| formula | system | functional | remark | segregation energy of the most favorable segregation site, with respect to an interstitial site in bulk CuAl2 (negative for binding) [eV] |
|---|---|---|---|---|
| interstitial C at the coincidence interface of Al-terminated θ-CuAl2(001) with O-terminated α-quartz SiO2(0001) | areal solute density 1/1.08 nm⁻², commensurate 3:5 surface cells, θ = 15°, ε(SiO2) = 3.5%, -0.4% | r²SCAN | not checked against measurements; an idealized interface, with no sites tried inside the SiO2; the partner has distorted | -1.06 |
| interstitial N at the coincidence interface of Al-terminated θ-CuAl2(001) with Ti(0001) | Γ = 1/1.08 atoms/nm², 3:15 interface supercell, twisted by 15°, Ti lattice strained 0.1% and -3.6% | PBEsol | not checked against measurements; an idealized interface, with no sites tried inside the Ti; the partner has distorted; the interface was relaxed in a higher electronic state | -2.12 |
| interstitial B at the metastable form of the Σ5 (310)[001] symmetric tilt grain boundary in θ-CuAl2 | 1 solute atom per 0.91 nm² | PBEsol | not checked against measurements | -0.67 |
| interstitial O at the coincidence interface of Al-terminated θ-CuAl2(001) with TiN(001) | areal solute density 1/0.72 nm⁻², commensurate 1:4 surface cells, θ = 0°, ε(TiN) = 0.3%, 0.3% | RPBE | not checked against measurements; an idealized interface, with no sites tried inside the TiN | -0.29 |